Relaxed structures from a DFT study of the ligand transfer F* + AlCl(CH3)2 → Cl* + AlF(CH3)2, which hands Cl to the added Zr atom (originally bonded to 6 F; already with 2 Cl in place of as many F) on β-ZrF4(100) with one added ZrF4 unit

They can include metastable forms and reference structures, such as a clean host or a free molecule. Learned potentials proposed many of the starting structures, and made any amorphous part.

A slab (AlC2Cl3F130H6Zr33), relaxed in r2SCAN+rVV10 with the first 54 atoms held:
175
Lattice="12.5928 0 0 3.1541 12.1914 0 0 0 32.5" pbc="T T F"
F 8.293 0.229 6.013
F 3.203 1.425 6
F 3.574 6.325 6.014
F 11.076 7.521 6
F 10.513 4.226 6.604
F 6.764 6.041 6.618
F 5.794 10.322 6.604
F 14.638 12.137 6.618
F 1.495 4.386 6.896
F 9.369 10.482 6.896
F 5.878 0.895 7.079
F 13.751 6.991 7.079
F 4.005 3.724 7.285
F 11.879 9.819 7.285
Zr 4.113 1.719 7.613
Zr 2.83 5.574 7.57
Zr 11.987 7.815 7.613
Zr 10.704 11.67 7.57
F 10.845 2.102 8.087
F 6.126 8.197 8.088
F 8.74 5.354 8.188
F 4.021 11.45 8.188
F 11.486 5.972 8.32
F 6.767 12.068 8.32
F 4.787 5.819 8.4
F 12.66 11.915 8.4
Zr 11.532 0.152 8.48
Zr 10.416 4.125 8.471
Zr 6.812 6.248 8.48
Zr 5.697 10.221 8.471
F 7.436 0.999 9.049
F 2.662 2.151 9
F 2.717 7.094 9.049
F 10.536 8.247 9.001
F 0.376 1.393 9.327
F 5.309 2.244 9.284
F 8.855 3.015 9.265
F 12.305 3.808 9.312
F 6.688 4.335 9.289
F 8.249 7.488 9.327
F 13.182 8.34 9.285
F 4.135 9.111 9.265
F 7.586 9.904 9.312
F 14.561 10.431 9.289
F 2.225 4.56 9.396
F 10.1 10.656 9.396
F 10.72 0.757 10.428
Zr 7.088 2.545 10.386
Zr 1.327 2.974 10.4
F 10.132 5.055 10.414
F 6.001 6.853 10.428
Zr 2.369 8.641 10.386
Zr 9.201 9.069 10.4
F 5.413 11.15 10.414
F 14.056 7.055 11.421
F 11.028 9.445 11.392
F 6.16 0.988 11.454
F 1.847 1.202 11.463
F 8.632 1.615 11.503
F 3.119 3.37 11.469
F 8.042 4.014 11.479
F 9.722 7.3 11.454
F 3.922 7.73 11.508
F 3.332 10.131 11.464
F 8.67 10.733 11.539
F 12.29 2.455 11.564
F 5.626 3.488 11.567
F 13.419 4.636 11.556
F 7.559 8.546 11.56
F 13.525 9.584 11.58
F 12.232 0.088 12.319
Zr 9.386 5.384 12.331
F 7.495 6.159 12.287
Zr 4.675 11.484 12.345
Zr 10.613 1.46 12.367
F 10.303 3.475 12.358
Zr 5.886 7.557 12.369
F 5.601 9.597 12.407
F 5.1 5.699 12.832
F 11.39 5.676 12.781
F 6.682 11.831 12.776
F 13.003 11.786 12.797
F 10.592 11.353 12.964
Zr 12.134 9.922 13.115
Zr 4.293 3.811 13.17
F 2.704 5.217 13.195
Zr 13.4 6.007 13.167
F 12.416 7.892 13.156
Zr 8.699 12.092 13.176
F 4.627 1.799 13.277
F 2.197 7.486 13.834
F 10.384 9.037 13.801
F 2.556 2.818 13.879
F 9.34 6.711 13.945
F 1.484 0.577 14.011
F 6.951 1.278 13.989
F 9.344 1.819 14.026
F 13.073 4.085 14.041
F 8.707 4.31 14.043
F 7.125 7.849 14.029
F 4.629 7.961 14.04
F 8.316 10.194 14.01
F 3.868 10.393 14.023
F 11.839 1.808 14.064
F 6.268 3.663 14.062
F 13.935 9.754 14.172
Zr 0.996 2.309 15.112
Zr 7.837 2.754 15.133
F 4.137 4.371 15.138
F 12.882 6.341 15.111
Zr 8.867 8.4 15.077
Zr 3.047 8.825 15.119
F 11.807 10.827 15.06
F 5.079 0.177 15.201
F 10.731 7.668 15.768
F 2.837 1.446 16.046
F 3.491 6.854 16.017
F 7.215 9.168 16.108
F 8.227 0.88 16.229
F 12.056 3.194 16.235
F 6.153 2.312 16.339
F 1.899 3.737 16.302
F 14.109 8.278 16.338
F 9.649 9.959 16.259
F 15.125 10.604 16.275
F 9.493 3.053 16.352
F 7.479 4.443 16.372
F 0.411 0.845 16.45
F 8.363 6.953 16.485
F 4.588 9.097 16.503
F 12.109 9.364 17.032
Zr 11.149 11.158 16.999
Zr 4.571 1.186 17.083
Zr 3.322 5.095 17.058
F 5.401 5.479 17.144
Zr 12.382 7.28 17.097
F 11.35 5.484 17.176
F 6.867 11.473 17.213
F 14.03 5.912 17.313
F 4.074 3.172 17.504
F 6.314 0.013 17.581
F 12.988 11.622 17.7
Zr 6.086 9.693 17.85
F 11.01 1.513 17.852
Zr 10.857 3.606 17.895
Zr 15.141 11.826 17.945
Zr 7.293 5.8 17.953
F 6.224 7.602 18.005
F 4.508 11.148 17.993
F 10.545 7.727 18.195
F 9.172 4.813 18.279
F 8.069 9.486 18.466
F 12.497 3.811 18.826
F 4.333 1.073 18.946
F 3.468 5.412 18.903
F 12.984 7.606 18.851
F 10.65 10.289 18.866
F 14.779 10.331 19.03
F 6.712 4.719 19.374
F 8.283 7.062 19.376
F 5.699 9.563 19.684
F 10.222 2.93 19.769
Zr 9.565 8.672 19.754
Cl 12.749 0.859 20.052
H 12.44 12.158 20.124
C 9.534 0.363 21.113
Al 10.83 1.806 21.065
Cl 10.844 7.417 21.259
Cl 8.656 10.094 21.387
H 8.595 0.699 21.562
H 13.047 11.709 21.706
H 12.246 3.646 22.097
C 11.543 2.904 22.482
H 10.749 3.448 23.001
H 12.072 2.312 23.232

A slab (AlC2Cl3F130H6Zr33), relaxed in r2SCAN+rVV10 with the first 54 atoms held:
175
Lattice="12.5928 0 0 3.1541 12.1914 0 0 0 32.5" pbc="T T F"
F 8.293 0.229 6.013
F 3.203 1.425 6
F 3.574 6.325 6.014
F 11.076 7.521 6
F 10.513 4.226 6.604
F 6.764 6.041 6.618
F 5.794 10.322 6.604
F 14.638 12.137 6.618
F 1.495 4.386 6.896
F 9.369 10.482 6.896
F 5.878 0.895 7.079
F 13.751 6.991 7.079
F 4.005 3.724 7.285
F 11.879 9.819 7.285
Zr 4.113 1.719 7.613
Zr 2.83 5.574 7.57
Zr 11.987 7.815 7.613
Zr 10.704 11.67 7.57
F 10.845 2.102 8.087
F 6.126 8.197 8.088
F 8.74 5.354 8.188
F 4.021 11.45 8.188
F 11.486 5.972 8.32
F 6.767 12.068 8.32
F 4.787 5.819 8.4
F 12.66 11.915 8.4
Zr 11.532 0.152 8.48
Zr 10.416 4.125 8.471
Zr 6.812 6.248 8.48
Zr 5.697 10.221 8.471
F 7.436 0.999 9.049
F 2.662 2.151 9
F 2.717 7.094 9.049
F 10.536 8.247 9.001
F 0.376 1.393 9.327
F 5.309 2.244 9.284
F 8.855 3.015 9.265
F 12.305 3.808 9.312
F 6.688 4.335 9.289
F 8.249 7.488 9.327
F 13.182 8.34 9.285
F 4.135 9.111 9.265
F 7.586 9.904 9.312
F 14.561 10.431 9.289
F 2.225 4.56 9.396
F 10.1 10.656 9.396
F 10.72 0.757 10.428
Zr 7.088 2.545 10.386
Zr 1.327 2.974 10.4
F 10.132 5.055 10.414
F 6.001 6.853 10.428
Zr 2.369 8.641 10.386
Zr 9.201 9.069 10.4
F 5.413 11.15 10.414
F 14.093 7.042 11.44
F 9.71 7.295 11.44
F 6.188 0.984 11.463
F 1.837 1.191 11.458
F 8.639 1.624 11.48
F 3.103 3.354 11.478
F 5.613 3.49 11.549
F 8.033 4.03 11.468
F 3.925 7.746 11.511
F 7.552 8.56 11.55
F 10.986 9.428 11.463
F 3.316 10.146 11.475
F 8.668 10.753 11.518
F 12.287 2.455 11.562
F 13.408 4.629 11.58
F 13.511 9.584 11.556
Zr 9.383 5.388 12.33
F 7.493 6.175 12.309
F 12.223 0.099 12.37
Zr 10.607 1.469 12.363
F 10.297 3.484 12.363
Zr 5.89 7.558 12.366
F 5.578 9.592 12.413
Zr 4.669 11.484 12.355
F 5.087 5.7 12.805
F 11.391 5.676 12.772
F 6.676 11.799 12.781
F 12.997 11.78 12.757
F 10.584 11.303 13.022
F 12.466 7.884 13.106
Zr 12.17 9.924 13.141
F 4.612 1.793 13.228
Zr 4.297 3.808 13.168
F 2.688 5.186 13.185
Zr 13.39 6 13.185
Zr 8.696 12.083 13.169
F 2.572 2.82 13.939
F 9.389 6.765 13.922
F 2.199 7.396 13.927
F 1.494 0.609 13.993
F 6.915 1.231 14.03
F 9.297 1.799 13.962
F 6.267 3.65 14.026
F 8.658 4.354 14.015
F 4.624 7.933 14.045
F 7.117 7.903 14.02
F 10.56 8.989 14.024
F 8.389 10.138 13.965
F 11.819 1.882 14.079
F 13.057 4.114 14.125
F 14.011 9.724 14.138
F 3.891 10.395 14.075
F 4.916 0.154 15.146
Zr 0.981 2.307 15.139
Zr 7.84 2.761 15.136
F 4.165 4.433 15.125
F 12.701 6.397 15.133
Zr 8.862 8.395 15.101
Zr 3.086 8.79 15.145
F 11.949 10.894 15.062
F 9.639 3.163 16.085
F 3.553 6.913 16.12
F 10.555 7.571 16.092
F 8.255 0.971 16.239
F 2.692 1.431 16.167
F 6.057 2.295 16.227
F 7.298 9.19 16.18
F 9.702 10.016 16.198
F 0.257 0.685 16.262
F 1.931 3.788 16.267
F 8.15 6.841 16.27
F 14.065 8.203 16.274
F 15.075 10.427 16.404
F 12.166 3.069 16.496
F 7.462 4.303 16.471
F 4.662 9.178 16.503
F 12.116 9.347 17.02
Zr 11.18 11.205 16.974
Zr 4.543 1.177 17.056
Zr 3.36 5.096 17.066
Zr 12.372 7.235 17.126
F 5.41 5.46 17.172
F 6.82 11.477 17.227
F 14.035 5.914 17.31
F 6.288 0.047 17.437
F 11.507 5.415 17.375
F 4.06 3.171 17.498
F 13.105 11.745 17.57
Zr 6.166 9.679 17.936
Zr 15.174 11.793 17.903
Zr 10.685 3.448 17.967
Zr 7.328 5.816 17.965
F 6.188 7.618 18.037
F 4.492 11.154 18.114
F 9.179 4.874 18.213
F 11.742 1.494 18.447
F 9.289 2.27 18.541
F 10.94 7.695 18.608
F 8.134 9.555 18.574
F 10.669 10.448 18.74
F 13.431 7.774 18.821
F 4.369 1.076 18.925
F 3.417 5.405 18.922
F 8.451 7.178 19.005
F 6.708 4.917 19.488
F 14.81 10.957 19.541
F 11.541 3.859 19.591
F 5.746 9.597 19.763
Zr 9.655 8.753 19.974
H 3.404 8.439 20.142
Al 13.612 7.696 20.647
H 13.593 5.172 20.97
H 11.931 5.751 20.956
C 2.792 8.372 21.046
Cl 11.993 9.286 21.023
C 12.943 5.999 21.271
Cl 8.821 10.527 21.26
H 2.812 9.357 21.512
Cl 9.439 7.187 21.694
H 3.307 7.677 21.715
H 12.936 6.008 22.366

A slab (AlC2Cl3F130H6Zr33), relaxed in r2SCAN+rVV10 with the first 54 atoms held:
175
Lattice="12.5928 0 0 3.1541 12.1914 0 0 0 32.5" pbc="T T F"
F 8.293 0.229 6.013
F 3.203 1.425 6
F 3.574 6.325 6.014
F 11.076 7.521 6
F 10.513 4.226 6.604
F 6.764 6.041 6.618
F 5.794 10.322 6.604
F 14.638 12.137 6.618
F 1.495 4.386 6.896
F 9.369 10.482 6.896
F 5.878 0.895 7.079
F 13.751 6.991 7.079
F 4.005 3.724 7.285
F 11.879 9.819 7.285
Zr 4.113 1.719 7.613
Zr 2.83 5.574 7.57
Zr 11.987 7.815 7.613
Zr 10.704 11.67 7.57
F 10.845 2.102 8.087
F 6.126 8.197 8.088
F 8.74 5.354 8.188
F 4.021 11.45 8.188
F 11.486 5.972 8.32
F 6.767 12.068 8.32
F 4.787 5.819 8.4
F 12.66 11.915 8.4
Zr 11.532 0.152 8.48
Zr 10.416 4.125 8.471
Zr 6.812 6.248 8.48
Zr 5.697 10.221 8.471
F 7.436 0.999 9.049
F 2.662 2.151 9
F 2.717 7.094 9.049
F 10.536 8.247 9.001
F 0.376 1.393 9.327
F 5.309 2.244 9.284
F 8.855 3.015 9.265
F 12.305 3.808 9.312
F 6.688 4.335 9.289
F 8.249 7.488 9.327
F 13.182 8.34 9.285
F 4.135 9.111 9.265
F 7.586 9.904 9.312
F 14.561 10.431 9.289
F 2.225 4.56 9.396
F 10.1 10.656 9.396
F 10.72 0.757 10.428
Zr 7.088 2.545 10.386
Zr 1.327 2.974 10.4
F 10.132 5.055 10.414
F 6.001 6.853 10.428
Zr 2.369 8.641 10.386
Zr 9.201 9.069 10.4
F 5.413 11.15 10.414
F 14.09 7.042 11.44
F 9.709 7.293 11.437
F 6.187 0.983 11.462
F 1.838 1.192 11.457
F 8.639 1.625 11.479
F 3.103 3.355 11.48
F 5.613 3.488 11.549
F 8.033 4.031 11.465
F 3.925 7.746 11.511
F 7.551 8.561 11.548
F 10.983 9.424 11.471
F 3.315 10.147 11.475
F 8.667 10.753 11.517
F 12.287 2.455 11.562
F 13.411 4.629 11.581
F 13.508 9.582 11.555
Zr 9.384 5.388 12.329
F 7.494 6.177 12.311
F 12.223 0.099 12.371
Zr 10.607 1.469 12.362
F 10.298 3.485 12.364
Zr 5.891 7.558 12.366
F 5.577 9.591 12.41
Zr 4.669 11.485 12.355
F 5.086 5.699 12.804
F 11.394 5.678 12.769
F 6.675 11.796 12.785
F 12.995 11.781 12.751
F 10.584 11.298 13.024
F 12.471 7.884 13.116
Zr 12.173 9.925 13.144
F 4.61 1.792 13.227
Zr 4.297 3.807 13.169
F 2.687 5.187 13.189
Zr 13.391 6.001 13.188
Zr 8.696 12.081 13.167
F 2.572 2.823 13.943
F 9.398 6.768 13.918
F 2.204 7.399 13.92
F 1.492 0.614 13.992
F 6.914 1.231 14.022
F 9.296 1.796 13.958
F 6.265 3.65 14.024
F 8.653 4.355 14.011
F 4.629 7.932 14.046
F 7.122 7.911 14.017
F 10.574 8.986 14.044
F 8.398 10.134 13.966
F 11.816 1.881 14.081
F 13.053 4.112 14.121
F 14.019 9.734 14.132
F 3.897 10.398 14.077
F 4.916 0.151 15.144
Zr 0.977 2.312 15.14
Zr 7.838 2.759 15.131
F 4.166 4.434 15.126
F 12.706 6.385 15.145
Zr 8.868 8.39 15.104
Zr 3.089 8.792 15.142
F 11.954 10.903 15.061
F 9.639 3.171 16.069
F 3.548 6.915 16.121
F 10.548 7.555 16.119
F 8.249 0.968 16.23
F 2.687 1.441 16.169
F 6.051 2.288 16.219
F 8.134 6.821 16.237
F 14.057 8.204 16.247
F 7.311 9.18 16.195
F 9.701 10.016 16.202
F 0.256 0.688 16.262
F 1.924 3.806 16.266
F 15.078 10.421 16.41
F 12.165 3.072 16.499
F 7.45 4.291 16.469
F 4.668 9.179 16.499
F 12.105 9.346 17.003
Zr 11.178 11.205 16.974
Zr 4.54 1.174 17.053
Zr 3.364 5.097 17.068
Zr 12.388 7.239 17.14
F 5.411 5.465 17.165
F 6.809 11.477 17.214
F 14.047 5.934 17.349
F 6.285 0.045 17.442
F 11.541 5.406 17.426
F 4.059 3.17 17.496
F 13.104 11.74 17.568
Zr 7.33 5.819 17.948
Zr 6.167 9.681 17.939
Zr 15.172 11.797 17.901
Zr 10.666 3.439 17.964
F 6.19 7.619 18.038
F 4.487 11.153 18.117
F 9.175 4.878 18.184
F 11.734 1.501 18.441
F 9.255 2.253 18.484
F 10.991 7.684 18.634
F 8.125 9.581 18.598
F 10.67 10.438 18.742
F 13.496 7.902 18.782
F 4.359 1.069 18.922
F 3.439 5.4 18.924
F 8.479 7.198 18.941
F 6.727 4.936 19.488
F 14.803 11 19.556
F 11.38 3.813 19.663
F 5.729 9.588 19.762
Zr 9.663 8.737 19.972
H 12.811 5.374 20.202
H 3.488 8.593 20.356
Al 13.667 7.763 20.608
Cl 11.977 9.264 21.045
C 13.14 5.961 21.059
C 2.756 8.545 21.167
Cl 8.811 10.458 21.313
H 1.406 5.434 21.487
Cl 9.468 7.097 21.625
H 2.671 9.555 21.57
H 12.33 5.91 21.791
H 3.199 7.915 21.943

A slab (Cl2F130Zr33), relaxed in r2SCAN+rVV10 with the first 54 atoms held:
165
Lattice="12.5928 0 0 3.1541 12.1914 0 0 0 32.5" pbc="T T F"
F 8.293 0.229 6.013
F 3.203 1.425 6
F 3.574 6.325 6.014
F 11.076 7.521 6
F 10.513 4.226 6.604
F 6.764 6.041 6.618
F 5.794 10.322 6.604
F 14.638 12.137 6.618
F 1.495 4.386 6.896
F 9.369 10.482 6.896
F 5.878 0.895 7.079
F 13.751 6.991 7.079
F 4.005 3.724 7.285
F 11.879 9.819 7.285
Zr 4.113 1.719 7.613
Zr 2.83 5.574 7.57
Zr 11.987 7.815 7.613
Zr 10.704 11.67 7.57
F 10.845 2.102 8.087
F 6.126 8.197 8.088
F 8.74 5.354 8.188
F 4.021 11.45 8.188
F 11.486 5.972 8.32
F 6.767 12.068 8.32
F 4.787 5.819 8.4
F 12.66 11.915 8.4
Zr 11.532 0.152 8.48
Zr 10.416 4.125 8.471
Zr 6.812 6.248 8.48
Zr 5.697 10.221 8.471
F 7.436 0.999 9.049
F 2.662 2.151 9
F 2.717 7.094 9.049
F 10.536 8.247 9.001
F 0.376 1.393 9.327
F 5.309 2.244 9.284
F 8.855 3.015 9.265
F 12.305 3.808 9.312
F 6.688 4.335 9.289
F 8.249 7.488 9.327
F 13.182 8.34 9.285
F 4.135 9.111 9.265
F 7.586 9.904 9.312
F 14.561 10.431 9.289
F 2.225 4.56 9.396
F 10.1 10.656 9.396
F 10.72 0.757 10.428
Zr 7.088 2.545 10.386
Zr 1.327 2.974 10.4
F 10.132 5.055 10.414
F 6.001 6.853 10.428
Zr 2.369 8.641 10.386
Zr 9.201 9.069 10.4
F 5.413 11.15 10.414
F 14.054 7.056 11.427
F 11.028 9.437 11.402
F 6.187 0.981 11.454
F 1.843 1.196 11.456
F 8.64 1.622 11.486
F 3.099 3.364 11.492
F 8.04 4.023 11.467
F 9.712 7.303 11.457
F 3.922 7.736 11.509
F 7.548 8.557 11.55
F 3.323 10.137 11.476
F 8.676 10.733 11.541
F 12.289 2.455 11.566
F 5.621 3.497 11.556
F 13.41 4.636 11.557
F 13.519 9.577 11.574
F 12.231 0.097 12.347
Zr 9.381 5.384 12.332
F 7.49 6.167 12.292
Zr 10.61 1.466 12.367
F 10.303 3.483 12.368
Zr 5.889 7.558 12.367
F 5.585 9.596 12.42
Zr 4.673 11.487 12.351
F 5.089 5.703 12.819
F 11.389 5.684 12.774
F 6.68 11.815 12.768
F 13.007 11.78 12.78
F 10.6 11.348 12.971
Zr 12.144 9.925 13.117
F 4.628 1.796 13.204
Zr 4.302 3.809 13.177
F 2.685 5.184 13.211
Zr 13.393 5.993 13.172
F 12.44 7.894 13.193
Zr 8.699 12.095 13.173
F 2.217 7.455 13.827
F 10.406 9.035 13.817
F 1.499 0.61 13.993
F 9.293 1.799 13.974
F 2.615 2.803 13.972
F 13.052 4.025 14.038
F 8.657 4.325 14.012
F 9.351 6.716 13.951
F 7.143 7.876 14.017
F 4.638 7.952 14.046
F 8.348 10.215 14.028
F 6.917 1.23 14.06
F 11.801 1.836 14.088
F 6.264 3.632 14.057
F 13.977 9.766 14.147
F 3.873 10.407 14.07
Zr 0.978 2.309 15.134
F 4.18 4.441 15.131
F 12.872 6.256 15.109
Zr 8.885 8.404 15.082
Zr 3.045 8.798 15.107
F 11.85 10.842 15.072
F 4.92 0.227 15.167
Zr 7.853 2.756 15.153
F 10.756 7.663 15.789
F 9.626 3.141 16.135
F 3.519 6.912 16.068
F 7.238 9.19 16.096
F 8.274 0.922 16.249
F 2.678 1.43 16.21
F 1.92 3.806 16.242
F 14.026 8.204 16.221
F 0.23 0.688 16.253
F 6.134 2.302 16.323
F 9.701 9.967 16.253
F 7.501 4.392 16.43
F 15.035 10.43 16.417
F 12.165 3.071 16.492
F 8.355 6.964 16.47
F 4.609 9.156 16.486
Zr 11.182 11.182 17.009
Zr 4.551 1.196 17.067
Zr 3.351 5.112 17.052
F 5.429 5.487 17.14
Zr 12.366 7.234 17.124
F 12.148 9.411 17.092
F 6.854 11.484 17.225
F 11.455 5.413 17.268
F 14.069 5.923 17.355
F 6.301 0.003 17.491
F 4.064 3.176 17.473
F 13.074 11.763 17.667
Zr 6.114 9.693 17.841
Zr 15.164 11.812 17.898
Zr 10.713 3.5 17.987
Zr 7.315 5.813 17.98
F 6.238 7.619 17.995
F 4.505 11.2 18.023
F 10.561 7.74 18.217
F 9.187 4.946 18.251
F 8.087 9.513 18.44
F 11.73 1.519 18.454
F 9.307 2.367 18.628
F 13.04 7.676 18.831
F 4.386 1.081 18.937
F 3.505 5.375 18.905
F 10.654 10.351 18.874
F 6.697 4.797 19.425
F 8.294 7.116 19.405
F 11.632 3.987 19.558
F 14.929 10.966 19.555
F 5.673 9.569 19.663
Zr 9.578 8.713 19.775
Cl 10.955 7.617 21.295
Cl 8.55 10.099 21.363

A slab (Cl3F129Zr33), relaxed in r2SCAN+rVV10 with the first 54 atoms held:
165
Lattice="12.5928 0 0 3.1541 12.1914 0 0 0 32.5" pbc="T T F"
F 8.293 0.229 6.013
F 3.203 1.425 6
F 3.574 6.325 6.014
F 11.076 7.521 6
F 10.513 4.226 6.604
F 6.764 6.041 6.618
F 5.794 10.322 6.604
F 14.638 12.137 6.618
F 1.495 4.386 6.896
F 9.369 10.482 6.896
F 5.878 0.895 7.079
F 13.751 6.991 7.079
F 4.005 3.724 7.285
F 11.879 9.819 7.285
Zr 4.113 1.719 7.613
Zr 2.83 5.574 7.57
Zr 11.987 7.815 7.613
Zr 10.704 11.67 7.57
F 10.845 2.102 8.087
F 6.126 8.197 8.088
F 8.74 5.354 8.188
F 4.021 11.45 8.188
F 11.486 5.972 8.32
F 6.767 12.068 8.32
F 4.787 5.819 8.4
F 12.66 11.915 8.4
Zr 11.532 0.152 8.48
Zr 10.416 4.125 8.471
Zr 6.812 6.248 8.48
Zr 5.697 10.221 8.471
F 7.436 0.999 9.049
F 2.662 2.151 9
F 2.717 7.094 9.049
F 10.536 8.247 9.001
F 0.376 1.393 9.327
F 5.309 2.244 9.284
F 8.855 3.015 9.265
F 12.305 3.808 9.312
F 6.688 4.335 9.289
F 8.249 7.488 9.327
F 13.182 8.34 9.285
F 4.135 9.111 9.265
F 7.586 9.904 9.312
F 14.561 10.431 9.289
F 2.225 4.56 9.396
F 10.1 10.656 9.396
F 10.72 0.757 10.428
Zr 7.088 2.545 10.386
Zr 1.327 2.974 10.4
F 10.132 5.055 10.414
F 6.001 6.853 10.428
Zr 2.369 8.641 10.386
Zr 9.201 9.069 10.4
F 5.413 11.15 10.414
F 14.064 7.053 11.43
F 11.013 9.43 11.421
F 6.186 0.984 11.461
F 1.845 1.194 11.457
F 8.639 1.623 11.483
F 3.1 3.364 11.486
F 5.614 3.496 11.546
F 8.038 4.026 11.465
F 9.712 7.302 11.454
F 3.925 7.739 11.511
F 3.321 10.139 11.477
F 8.669 10.74 11.533
F 12.293 2.453 11.567
F 13.413 4.632 11.568
F 7.551 8.557 11.554
F 13.516 9.581 11.567
Zr 9.384 5.389 12.329
F 7.492 6.169 12.298
F 12.231 0.097 12.352
Zr 10.611 1.468 12.361
F 10.305 3.483 12.358
Zr 5.892 7.558 12.372
F 5.586 9.595 12.417
Zr 4.672 11.485 12.352
F 5.087 5.702 12.818
F 11.389 5.683 12.776
F 6.678 11.809 12.778
F 13.005 11.783 12.766
F 10.595 11.333 12.974
Zr 12.154 9.927 13.12
F 4.623 1.793 13.216
Zr 4.298 3.806 13.168
F 2.684 5.189 13.216
Zr 13.392 5.999 13.184
F 12.445 7.893 13.167
Zr 8.696 12.087 13.174
F 2.213 7.461 13.839
F 10.461 9.031 13.899
F 1.495 0.607 13.995
F 9.295 1.801 13.963
F 2.594 2.803 13.953
F 6.268 3.631 14.023
F 8.666 4.334 13.998
F 9.361 6.733 13.951
F 7.141 7.875 14.031
F 8.365 10.188 14.013
F 6.917 1.218 14.057
F 11.803 1.842 14.087
F 13.046 4.045 14.061
F 4.64 7.952 14.051
F 3.882 10.402 14.076
F 13.982 9.765 14.153
Zr 0.976 2.308 15.129
Zr 7.85 2.762 15.127
F 4.171 4.414 15.124
F 12.843 6.293 15.118
Zr 8.884 8.398 15.108
Zr 3.055 8.797 15.124
F 11.886 10.888 15.054
F 4.917 0.202 15.167
F 10.695 7.634 15.89
F 3.496 6.902 16.044
F 9.617 3.165 16.118
F 7.252 9.202 16.115
F 8.286 0.961 16.239
F 2.692 1.426 16.2
F 14.031 8.216 16.246
F 9.712 9.998 16.246
F 0.247 0.696 16.263
F 6.12 2.312 16.291
F 1.912 3.796 16.25
F 7.472 4.404 16.359
F 15.07 10.432 16.419
F 12.154 3.078 16.488
F 8.305 6.946 16.478
F 4.631 9.127 16.523
Zr 3.34 5.111 17.04
Zr 11.2 11.222 16.973
Zr 4.559 1.203 17.065
F 5.406 5.54 17.058
F 12.13 9.42 17.069
Zr 12.364 7.259 17.164
F 11.468 5.436 17.336
F 6.883 11.477 17.278
F 14.062 5.924 17.359
F 6.313 0.032 17.465
F 4.067 3.189 17.469
F 13.109 11.777 17.612
Zr 6.153 9.676 17.876
Zr 15.187 11.812 17.906
Zr 10.704 3.494 17.978
Zr 7.266 5.747 17.953
F 6.276 7.598 18.042
F 4.521 11.182 18.045
F 9.161 4.932 18.184
F 10.575 7.812 18.358
F 11.748 1.521 18.458
F 8.142 9.451 18.469
F 9.305 2.346 18.6
F 13.087 7.709 18.845
F 4.41 1.113 18.936
F 3.537 5.408 18.884
F 10.743 10.499 18.866
F 6.612 4.479 19.17
F 11.563 3.975 19.585
F 14.911 10.964 19.556
F 5.722 9.577 19.7
Zr 9.704 8.934 19.899
Cl 8.205 6.919 20.155
Cl 8.614 10.48 21.281
Cl 11.305 8.257 21.433
